Calculated properties

Compound & Space group & System & Method & Result & measured \\
\hline
hcp Cu & - & - & DFT-PBE & unit-cell edge length a 2.571 Å; c-axis lattice parameter 4.195 Å; volumetric mass density 8.788 g/cm3; average nearest-neighbor distance 2.570 Å & Cu (fcc, Fm-3m): density 8.92 g/cm³ (298 K) \\
ordered Sn$_{0.1}$Si$_{0.4}$Ge$_{0.5}$ & I-4m2, No. 119 & +1.5% biaxial strain in the (001) plane & DFT-PBE & unit-cell edge length a 4.100 Å; c-axis lattice parameter 28.29 Å; volumetric mass density 4.150 g/cm3; average nearest-neighbor distance 2.474 Å; shortest center-to-vertex distance in the Sn coordination polyhedron 2.626 Å; distance from Sn to its farthest first-shell neighbor 2.626 Å & - \\
SrMgHfTiO$_{6}$ & F-43m, No. 216 & at 4 GPa & DFT-PBEsol & unit-cell edge length a 7.852 Å; volumetric mass density 5.958 g/cm3; average nearest-neighbor distance 2.095 Å; shortest center-to-vertex distance in the O coordination polyhedron 1.912 Å; distance from O to its farthest first-shell neighbor 2.014 Å; change in cell volume -2.071 % & - \\
Fe$_{2}$Co$_{3}$Ni$_{3}$ & P-4m2, No. 115 & +0.5% biaxial strain in the (001) plane & DFT (LDA) & unit-cell edge length a 3.480 Å; c-axis lattice parameter 6.765 Å; volumetric mass density 9.419 g/cm3; average nearest-neighbor distance 2.419 Å; shortest center-to-vertex distance in the Co coordination polyhedron 2.418 Å; distance from Co to its farthest first-shell neighbor 2.460 Å & - \\